Calculations on SrMg9Ga2 [I41/amd] with r²SCAN yield an average volume per atom of 23.3 Å³/atom.